{"formula": "TiCo2Sn", "sg": "P4/mmm, tetragonal", "xc": "MACE-MPA-0 (machine-learned potential)", "wavenumber of the lowest-lying optical phonon at the Brillouin zone centre (negative if imaginary) [cm-1]": 126.6}